The Ti-F complex (substitutional Ti and off-center substitutional F on two Mo sites) in Mo (No. 229) (108-atom host supercell) was studied in PBEsol on rescaled r2SCAN geometries (remark: not checked against measurements; may include binding to the vacancy beside F; only an order of magnitude, with no vibrational entropy), where its log₁₀ K$_{pair}$ at 100 °C (dilute-limit equilibrium ratio of pair concentration to the product of isolated-solute concentrations, all per host atom) equals 5.7 and its log₁₀ K$_{pair}$ at 400 °C (dilute-limit equilibrium ratio of pair concentration to the product of isolated-solute concentrations, all per host atom) equals 3.5.
The substitutional Co-Ti pair (both on Cu sites) in Cu (No. 225) (108-atom host supercell) was studied in RPBE on rescaled r2SCAN geometries (remark: not checked against measurements; the functionals find different magnetic states; only an order of magnitude, with no vibrational entropy), where its log₁₀ K$_{pair}$ at 100 °C (dilute-limit equilibrium ratio of pair concentration to the product of isolated-solute concentrations, all per host atom) equals 6.3 and its log₁₀ K$_{pair}$ at 400 °C (dilute-limit equilibrium ratio of pair concentration to the product of isolated-solute concentrations, all per host atom) equals 4.0.
The Cl-O complex (substitutional Cl and off-center substitutional O on two Ni sites) in NiAl (No. 221) (CsCl prototype, 108 atoms in the defect-free supercell) was studied in RPBE on rescaled r2SCAN geometries (remark: not checked against measurements; may include binding to the vacancy beside O; the two sharing one site, which wasn't tried, may be lower; the interaction reaches far, so further shells and periodic images may matter; only an order of magnitude, with no vibrational entropy), where its log₁₀ K$_{pair}$ at 100 °C (dilute-limit equilibrium ratio of pair concentration to the product of isolated-solute concentrations, all per host atom) equals 8.3 and its log₁₀ K$_{pair}$ at 400 °C (dilute-limit equilibrium ratio of pair concentration to the product of isolated-solute concentrations, all per host atom) equals 5.0.
The C-F interstitial pair in CuAl$_{2}$ (No. 140) (θ-phase supercell with 96 lattice sites) was studied in r²SCAN (remark: not checked against measurements; the interaction reaches far, so further shells and periodic images may matter; only an order of magnitude, with no vibrational entropy), where its log₁₀ K$_{pair}$ at 100 °C (dilute-limit equilibrium ratio of pair concentration to the product of isolated-solute concentrations, all per host atom) equals 4.7 and its log₁₀ K$_{pair}$ at 400 °C (dilute-limit equilibrium ratio of pair concentration to the product of isolated-solute concentrations, all per host atom) equals 3.1.
The Mn-N pair (Mn on Ir's site and interstitial N) in Ir (Fm-3m) (108-site supercell) was studied in r²SCAN (remark: not checked against measurements; the functionals find different magnetic states; only an order of magnitude, with no vibrational entropy), where its log₁₀ K$_{pair}$ at 100 °C (dilute-limit equilibrium ratio of pair concentration to the product of isolated-solute concentrations, all per host atom) equals 8.1 and its log₁₀ K$_{pair}$ at 400 °C (dilute-limit equilibrium ratio of pair concentration to the product of isolated-solute concentrations, all per host atom) equals 4.8.